At the HSE06 on r2SCAN geometries level, a Ga atom (bonded to 4 O; 3.23 Å from the defect) at an O vacancy holding one H (charge +1; as H on metal; the missing O was bonded to 2 In and 1 Ga; nearest metals Ga at 1.9 Å, In at 2.1 Å, In at 2.5 Å, Ga at 3.3 Å and In at 3.7 Å) in reduced-density amorphous InGaZnO4 (ρ = 4.75 g cm⁻³) (remark: such values missed their lab check; a learned potential made the glass) shows a nuclear quadrupole coupling constant C_Q of ⁷¹Ga of -16.5 MHz.